{"formula": "InGa3AlP5 (indium gallium aluminum phosphide)", "sg": "Imm2", "case": "(100) surface, 5.9 Å thick film", "xc": "DFT (PBEsol)", "electron affinity (EA) [eV]": 5.1}